{"compound": "Pb2NbSnO6", "space_group": "P4/mmm", "method": "RPBE", "density of states within about 0.2 eV of the Fermi level [states/eV per atom]": 0.241}
{"compound": "L12 TaRh3", "space_group": "Pm-3m", "method": "WC", "density of states within about 0.2 eV of the Fermi level [states/eV per atom]": 0.556, "mean Fermi velocity [10⁵ m/s]": 5.118}
{"compound": "NdRh3C", "space_group": "Pm-3m", "system": "+1.5% biaxial strain in the (001) plane, other dimensions held", "method": "GGA-PBEsol", "remark": "doubtful", "density of states within about 0.2 eV of the Fermi level [states/eV per atom]": 0.173}
{"compound": "Pd2CoNiO4", "space_group": "P2/m", "method": "GGA-PBEsol", "density of states within about 0.2 eV of the Fermi level [states/eV per atom]": 0.532, "spin polarisation near the Fermi level [%]": 47.71, "largest spin moment on one atom [μB]": 0.586}
{"compound": "Ni6CSi2", "space_group": "P-62m", "method": "r²SCAN", "density of states within about 0.2 eV of the Fermi level [states/eV per atom]": 0.265}
{"compound": "Bi2RuFeO6", "space_group": "C2/m", "system": "at 1.5 GPa", "method": "AM05", "density of states within about 0.2 eV of the Fermi level [states/eV per atom]": 0.610, "spin polarisation near the Fermi level [%]": -31.39, "largest spin moment on one atom [μB]": 3.092}
{"compound": "FePSe3", "space_group": "R-3", "method": "vdW-DF-cx", "remark": "doubtful", "density of states within about 0.2 eV of the Fermi level [states/eV per atom]": 0.642}
{"compound": "W2CoAl5", "space_group": "P4/mmm", "method": "GGA-PBE", "density of states within about 0.2 eV of the Fermi level [states/eV per atom]": 0.406, "spin polarisation near the Fermi level [%]": -55.90, "largest spin moment on one atom [μB]": 1.302}
{"compound": "TaHf2NbSi4", "space_group": "Pmmm", "method": "SCAN", "density of states within about 0.2 eV of the Fermi level [states/eV per atom]": 0.443}
{"compound": "TaMoSe3Te", "space_group": "P3m1", "system": "-0.5% uniaxial strain along [1-100]", "method": "LDA", "density of states within about 0.2 eV of the Fermi level [states/eV per atom]": 0.595}
{"compound": "MoSi2C3", "space_group": "Imm2", "system": "-2.25% uniaxial strain along [100], other dimensions held", "method": "r²SCAN", "density of states within about 0.2 eV of the Fermi level [states/eV per atom]": 0.312}
{"compound": "δ-titanium nitride", "method": "GGA-PBE", "density of states within about 0.2 eV of the Fermi level [states/eV per atom]": 0.425, "mean Fermi velocity [10⁵ m/s]": 7.027, "shear modulus (Hill average) [GPa]": 184.9, "Young's modulus (Hill average) [GPa]": 453.4, "elastic constant C11 [GPa]": 571.2, "elastic constant C12 [GPa]": 128.3, "measured": "shear modulus = 176.2 GPa, Young's modulus = 340 GPa, C11 = 631 GPa (cubic), C12 = 171 GPa (cubic)"}
{"compound": "AlB2-type magnesium diboride", "method": "PBE+U", "density of states within about 0.2 eV of the Fermi level [states/eV per atom]": 0.235, "mean Fermi velocity [10⁵ m/s]": 8.340}
{"compound": "Fe2CoPd", "space_group": "Pmmm", "method": "WC", "density of states within about 0.2 eV of the Fermi level [states/eV per atom]": 1.020, "mean Fermi velocity [10⁵ m/s]": 2.776, "spin polarisation near the Fermi level [%]": -66.51, "largest spin moment on one atom [μB]": 2.704}
{"compound": "Zr2N", "space_group": "P42/mnm", "system": "-4.5% biaxial strain in the (001) plane", "method": "GGA-PBEsol", "density of states within about 0.2 eV of the Fermi level [states/eV per atom]": 0.583, "energy relative to the unstrained cell [meV/atom]": 83.01, "mean in-plane stress, positive in tension [GPa]": -19.24}
{"compound": "Ru2RhNiAl4", "space_group": "R-3m", "system": "-3% uniaxial strain along [0001]", "method": "SCAN", "density of states within about 0.2 eV of the Fermi level [states/eV per atom]": 0.174}
{"compound": "PtIrGeSi", "space_group": "Pm", "method": "r²SCAN", "density of states within about 0.2 eV of the Fermi level [states/eV per atom]": 0.138}
{"compound": "TiSe (titanium monoselenide)", "space_group": "Pnma", "system": "+2.4% uniaxial strain along [100]", "method": "GGA-PBE", "density of states within about 0.2 eV of the Fermi level [states/eV per atom]": 0.512}
{"compound": "Ni4SiGe3", "space_group": "Pm", "method": "GGA-PBE", "density of states within about 0.2 eV of the Fermi level [states/eV per atom]": 0.292}
{"compound": "ordered Hf0.5Zr0.5N", "space_group": "P-6m2", "method": "AM05", "density of states within about 0.2 eV of the Fermi level [states/eV per atom]": 0.281}
{"compound": "NbSSe", "space_group": "P-3m1", "method": "PBE+D3(BJ)", "density of states within about 0.2 eV of the Fermi level [states/eV per atom]": 0.886}
{"compound": "Cu2In5", "space_group": "I4/mmm", "system": "at 8 GPa", "method": "GGA-PBEsol", "density of states within about 0.2 eV of the Fermi level [states/eV per atom]": 0.409}
{"compound": "Sr2MnVO6", "space_group": "P4/mmm", "method": "GGA-PBEsol", "density of states within about 0.2 eV of the Fermi level [states/eV per atom]": 0.216, "spin polarisation near the Fermi level [%]": -26.17, "shear modulus (Hill average) [GPa]": 115.5, "Young's modulus (Hill average) [GPa]": 284.7, "largest spin moment on one atom [μB]": 2.424}
{"compound": "PbSiCSn", "space_group": "Pmm2", "system": "+2% uniaxial strain along [010]", "method": "rev-vdW-DF2", "density of states within about 0.2 eV of the Fermi level [states/eV per atom]": 0.285, "mean Fermi velocity [10⁵ m/s]": 8.527, "uniaxial stress, positive in tension [GPa]": 1.548}
{"compound": "Sr2HfFeO6", "space_group": "Fm-3m", "system": "+1.6% biaxial strain in the (001) plane", "method": "r²SCAN", "remark": "doubtful", "density of states within about 0.2 eV of the Fermi level [states/eV per atom]": 0.145, "spin polarisation near the Fermi level [%]": 99.99, "largest spin moment on one atom [μB]": 3.491, "energy relative to the unstrained cell [meV/atom]": -15.19}
{"compound": "SnZn2PSb", "space_group": "P4mm", "method": "GGA-PBEsol", "density of states within about 0.2 eV of the Fermi level [states/eV per atom]": 0.338}
{"compound": "ordered Sn0.25Si0.25Ge0.5", "space_group": "R3m", "system": "+3% biaxial strain in the (0001) plane", "method": "SCAN", "density of states within about 0.2 eV of the Fermi level [states/eV per atom]": 0.043, "energy relative to the unstrained cell [meV/atom]": 19.85, "mean in-plane stress, positive in tension [GPa]": 4.060}
{"compound": "Ti4Cr2CN", "space_group": "P-3m1", "method": "GGA-PBE", "density of states within about 0.2 eV of the Fermi level [states/eV per atom]": 0.615, "spin polarisation near the Fermi level [%]": 3.18, "largest spin moment on one atom [μB]": 2.255}
{"compound": "MgPbF6", "space_group": "P4/mmm", "system": "at 6 GPa", "method": "GGA-PBEsol", "density of states within about 0.2 eV of the Fermi level [states/eV per atom]": 0.287}
{"compound": "B2AsN", "space_group": "R3m", "method": "r²SCAN", "density of states within about 0.2 eV of the Fermi level [states/eV per atom]": 0.037}
{"compound": "Ga2TeS", "space_group": "P4/mmm", "method": "GGA-PBE", "density of states within about 0.2 eV of the Fermi level [states/eV per atom]": 0.320, "mean Fermi velocity [10⁵ m/s]": 9.348}
{"compound": "Ni2InSn", "space_group": "Fm-3m", "system": "+1% biaxial strain in the (001) plane", "method": "vdW-DF-cx", "density of states within about 0.2 eV of the Fermi level [states/eV per atom]": 0.322, "mean Fermi velocity [10⁵ m/s]": 8.023, "energy relative to the unstrained cell [meV/atom]": 1.335, "mean in-plane stress, positive in tension [GPa]": 1.311}